* bare monoclinic HfO2(-111), Cl atom (bonded to Zr, and to Hf of the surface; one of 2 alike) of intact adsorbed ZrCl4, coverage 0.76 per nm²: r²SCAN on r²SCAN+rVV10 geometries (remark: partly dissociated, with a bond stretched by over 18%) Bader charge of Cl (ground state) -0.68 e, Bader charge of Cl (with the core hole, counting its charge) 0.04 e, adsorbate's gain of Bader electrons with the core hole (which overstates the charge transfer) 0.22, range of the initial-state Cl 2p3/2 shifts over the like atoms (highest less lowest) 0.31 eV
* bare RuAl(110), Cl atom (bonded to Al and 2 Ru of the surface) of reacted ClF3 (split into Cl (on Al and Ru), F (on Al and Ru) and 2 × F (on Al)), coverage 1.00 per nm²: r²SCAN on r²SCAN+rVV10 geometries (remark: other products may be lower) Bader charge of Cl (ground state) -0.65 e, Bader charge of Cl (with the core hole, counting its charge) -0.11 e, adsorbate's gain of Bader electrons with the core hole (which overstates the charge transfer) 0.48